| Crystal | Space group | Case | Method | Remark | Result |
|---|---|---|---|---|---|
| bare Pt(111) facet | - | reaction Me* + H* → CH4 (ligand's removal by adsorbed hydrogen; following CH4 → Me* + H*), 1.07 nm² cell | rev-vdW-DF2//r2SCAN+rVV10 | not checked against measurements; its electronic state is in doubt | activation barrier 0.78 eV; reverse activation energy from the adsorbed products 0.70 eV |
| amorphous phase of In-Ga-Zn-O with 3:2:1 cation stoichiometry | - | O atom (bonded to 2 In, 1 Ga and 1 Zn; 3.57 Å from the defect) at an O vacancy holding one H (charge +1; as H on metal; the missing O was bonded to 2 In, 1 Ga and 1 Zn; nearest metals Ga at 1.8 Å, Zn at 2.1 Å, In at 2.2 Å, In at 2.5 Å and In at 3.4 Å) | LAK on r2SCAN geometries | such values missed their lab check; a learned potential made the glass | electric quadrupole coupling constant C_Q of the O-17 nucleus 2.53 MHz |
| intergranular diffusion of Cl along the Σ5 (210)[001] symmetrical tilt boundary in fcc Rh | - | - | GGA-PBEsol | the same calculation in r2SCAN missed its lab check | migration energy of the Cl–vacancy pair on Rh sites along [001] 1.27 eV; migration energy of the Cl–vacancy pair on Rh sites along [1-20] 1.97 eV; E_m of the Cl interstitial/interstitialcy along [001] 0.47 eV; E_m of the Cl interstitial/interstitialcy along [1-20] 1.25 eV |
| an O vacancy in amorphous In-Ge oxide (In:Ge = 5:1) | - | mean over sites | HSE06 (relaxed in HSE06) + transition-state theory with r2SCAN prefactors | a learned potential made the glass; not checked against measurements; leaves out hops that are too fast for the theory, which lowers the mean | log10 of the vacancy hop rate (s⁻¹), lowest-barrier hop, charge state +2, 100 °C 4.2; log10 of the vacancy hop rate (s⁻¹), lowest-barrier hop, charge state +2, 250 °C 6.7; log10 of the vacancy hop rate (s⁻¹), lowest-barrier hop, charge state +2, 400 °C 8.1 |
| diamond (C) | - | substitutional indium atom, charge +1, spin 1, about C3v symmetry, nucleus: C with 4 C at 1.48 to 1.56 Å, 1.48 Å from the atom with the most spin, mean of 3 alike | PBEsol on HSE06 geometries | - | isotropic HFCC for ¹³C -4.65 MHz; ¹³C anisotropic hyperfine parameter b (A∥ = a + 2b) 1.10 MHz; spin density integrated over the atom's Voronoi cell 0.011 electrons |
| hydrogen interstitial (H_i) in amorphous In-Ga oxide with In:Ga = 2:1 | - | 180-atom sample no. 6 | r2SCAN + transition-state theory | a learned potential made the glass; the activation energy is too high, to judge by measurements | log₁₀(D₀ / cm² s⁻¹) for charge state +1, 100–400 °C -0.8 |
| transition state for diffusion of N into the Si-terminated C49-TiSi2(021) surface | - | axes a < c < b, 1.2 N atoms/nm², between its most stable site on the surface and that up to 2.37 Å deep | rev-vdW-DF2 | the real surface would probably be partly covered by its own adatoms | lower of the two N vibrational frequencies perpendicular to the path (host atoms fixed) 461 cm^-1; ν_⊥(N) (higher of two modes perpendicular to the path, fixed host) 719 cm^-1 |
| Si | P6_3/mmc, #194 | hexagonal-diamond structure, in tension along [10-10], other stresses relaxed | r²SCAN | - | lowest normal-mode frequency of a small supercell at tensile strain ε = 17.5% (centre-of-mass translations omitted, negative for an unstable mode) 2.71 THz |
| (0001) surface of β-Si3N4 bearing 6.0 NH2 and 6.0 NH per square nanometer | - | band of the skeletal bend at CH bonded to two C and Hf (mixed with the bend of CH bonded to two C and Hf; 2 modes per cell) at the reacting site after the step N-H* + Hf(MeCp)2Me(OMe) → N-Hf(MeCp)2(OMe)* + CH4, 1.5 nm² cell | rev-vdW-DF2 | not checked against measurements; the product may have lower forms | surface-normal component of the infrared intensity per cell 13 km/mol |
| InAl3P4 | P-43m | Hf on In's site, an ordered alloy | r²SCAN | - | net atomic charge of Hf from Bader analysis, defect charge state +1 1.96 e |
| Co(0001) without adsorbates | - | recoil ejection of Co from the surface, kick 25° from the outward normal at a random open azimuth to the Co atom, which has 9 Co-Co bonds to the surface and is outermost, 0.63 nm² cell at 0 K, one trajectory after a recoil of 7.9 eV | r2SCAN molecular dynamics | - | out-of-plane kinetic energy of the cobalt atom at 104.24 fs 1.18 eV; out-of-plane kinetic energy of the cobalt atom at 131.43 fs 0.70 eV; out-of-plane kinetic energy of the cobalt atom at 169.38 fs 0.40 eV |
| a-In-Ga-O (cation ratio In:Ga = 1:1) | - | Ga atom (bonded to 4 O; 3.99 Å from the defect) at an O vacancy holding one H (charge +1; as H on metal; the missing O was bonded to 3 In and 1 Ga; nearest metals Ga at 1.9 Å, In at 2.3 Å, In at 2.6 Å, In at 2.7 Å and Ga at 3.6 Å) | r²SCAN | not checked against measurements; a learned potential made the glass; without the cell's charged background, about 0.2 eV higher per unit of positive charge; with the core hole its sign may differ | Ga 1s binding energy shift without final-state effects, relative to the Ga average in the defect-free film 0.45 eV; initial-state ΔBE(Ga 1s) vs. the same atom without the defect 0.12 eV |
| interstitial H near the interface of HfO2/SiO2 on Si(110) | - | 0.6 Å into the Si from interface 1, the upper (110) face of Si against SiO2, bonded to 1 Si at charge +1, bonded to 1 Si at charge -1 | TASK | one site in one model; its depth differs with its charge; the same calculation in HSE06 missed its lab check | effective correlation energy U_eff at charge state 0 -0.51 eV |
| a-In-Zn-O (cation ratio In:Zn = 2:1) | - | Zn atom (bonded to 4 O; 2.73 Å from the defect) at interstitial H (charge -1; as a hydroxyl; nearest metals In at 2.4 Å, In at 2.6 Å, Zn at 2.7 Å, Zn at 2.7 Å and In at 2.8 Å) | HSE06 on r2SCAN geometries | such values missed their lab check; a learned potential made the glass; it may ionize in a larger cell; metals trap two of the electrons, and in HSE06 such forms are almost never as stable as charge +1 | electric quadrupole interaction constant C_Q(⁶⁷Zn) 20.9 MHz |
| sinoite (Si2N2O) | - | substitutional phosphorus on the silicon site adjacent to substitutional boron on the silicon site, in its lowest form at each charge | HSE | the supercell may bias an open shell's anisotropy; its two charges lie on unlike sites or axes; a charge isn't stable at this strain; not checked against measurements | ε(+1/0) − E_VBM at +2% biaxial (001) strain -0.312 eV |
| indium substituting for hafnium near the interface of amorphous HfO2 on amorphous In3GaZn2O8 | - | 0.7 Å into the amorphous HfO2 from interface 2, at a site bonded to 8 O | HSE | one site in one model | spin-only total magnetic moment of the supercell, charge state +1 0.00 μ_B; nearest-neighbour distance of the In atom (In–O), q = +1 2.081 Å; IAO partial charge on In (charge state +1) 1.17 e |
| monoclinic HfO2 | P2_1/c, #14 | substitutional tungsten on the hafnium site adjacent to substitutional tin on the hafnium site, in its lowest form at each charge | DD-r2SCAN | the supercell may bias an open shell's anisotropy; not checked against measurements | rate of change of the formation energy with equibiaxial tensile strain in (001), charge +1, Fermi level at the top of the valence band 172 meV/%; dE^f/dε under [100] uniaxial tension, charge state +1, E_F = E_V 62 meV/% |
| the reaction Hf(N(CH3)2)4* → Hf(CH3NCH2)(N(CH3)2)3* + H* on Si-terminated HfSi(210) (axes b < c < a) | - | - | rev-vdW-DF2 | this method missed its lab check | E_a from the adsorbed reactant 0.86 eV; transition-state level on the energy profile, with the gas-phase reactant as zero -1.94 eV |
| reaction Al(CH3)3* → Al(CH3)2* + CH3* on Al-terminated θ-CuAl2(001) precovered with 1.1 iPr-amd per nm² | - | 1.83 nm² cell, iPr-amd: N,N'-diisopropylacetamidinate | rev-vdW-DF2 | this method puts whole depositions too far uphill | Δ_rE for separately adsorbed species -0.13 eV |
| [Ru(C2O4)2(H2O)2]²⁻ anion in water | - | octahedral, singlet, ligand bound by 4 carboxyl O; ligand, in any protonation state: oxalate | B3LYP-D4/C-PCM with no outer waters | - | bond length r(O-H) at the H bearing the most positive charge 0.971 Å; vibrational ZPE 269.8 kJ/mol; coordination number of ruthenium 6 |
| the transition state of the gas-phase protolysis V(N(CH3)2)4 + N2H4 → V(N(CH3)2)3(NH2NH) + HN(CH3)2 | - | doublet path | ωB97X-D3(BJ) | - | length of the forming H–N bond 1.21 Å; BO_Mayer(H–N) of the forming bond 0.54 |
| gaseous V(NtBu)H3 | - | name: (tert-butylimido)trihydridovanadium | PBE0-D3(BJ)//ωB97X-D3(BJ) | not checked against measurements; lacks the spin-orbit correction | first adiabatic ionization energy (cation relaxes to a rearranged structure) 6.13 eV |
| oxygen vacancy (V_O) close to the interface between amorphous HfO2 and amorphous In2O3 | - | 3.2 Å into the amorphous HfO2 from interface 1, at a site bonded to 3 Hf | HSE | one site in one model; the defect moves or rebonds away from this site | spin-only total magnetic moment of the supercell, charge state +2 0.00 μ_B; smallest Hf-Hf interatomic distance across the vacant site (charge state +2) 3.46 Å |
| Pd2Si | P-62m, #189 | freestanding (10-10) thin film (t = 1.68 nm), 21 atomic layers, both faces Pd-terminated and cut 0.34 Å above the next Si layer, 300 K, current along [1-210] | r²SCAN | not checked against measurements | G_ball/W (ΔE_F = -0.2 eV) 7.53 G₀/nm; G_ball/W (ΔE_F = -0.1 eV) 6.05 G₀/nm; G_ball/W (ΔE_F = +0.1 eV) 6.02 G₀/nm; G_ball/W (ΔE_F = +0.2 eV) 6.63 G₀/nm |